Computed values

As on the S site (site 1 of 2) in monoclinic InPS₄ (space group C2, #5) (doped with 12.5% arsenic and biaxially strained by +0.75% in the (100) plane) was studied in DFT (LDA), where its total magnetization of the cell equals 1 Bohr magnetons and its largest local magnetic moment (spin contribution) equals 0.738 Bohr magnetons.

Within rSCAN, monoclinic Ga₂AlPAs₂ (space group Pm, #6) is found to have a calculated VBM–CBM gap of 1.55 eV.

Within WC, a (001) thin film of IrCoSi₂ (thickness ≈ 9 Å, Ru substituted for the outermost Ir) is found to have an electronic DOS in a window of about ±0.2 eV centered on the Fermi energy of 0.505 states/eV per atom.

Cu on the Mn site in monoclinic Cs₂MnTe₂ (space group C2/c, #15) (1-in-6 replacement) was studied in DFT (r2SCAN), where its lattice parameter along the a axis equals 10.70 Å, its lattice parameter b equals 15.39 Å, its c lattice constant equals 7.172 Å, its mean dopant-site bond length (CN = 4) equals 2.677 Å and its change in average atomic volume equals -0.842 %.

Within DFT (PBEsol), orthorhombic Ta₃CN₂(010) (space group Amm2, #38) (4.6 Å thick film) is found to have an E_vac − EF of 4.36 eV.

Within DFT (PBEsol), orthorhombic TiVSi₄ (space group Amm2, #38) (remark: doubtful: it includes the strain energy of another functional's geometry) is found to have an enthalpy of formation of -0.51 eV/atom.

Within PBE0@PBE, ferroelectric lithium tantalate(112̄0) (5.1 Å thick film) is found to have an E_vac − E_VBM of 7.91 eV.

Within DFT (r2SCAN), trigonal WSSe (space group P3̄m1, #164) (remark: doubtful: it includes the strain energy of another functional's geometry) is found to have an enthalpy of formation of -0.73 eV/atom.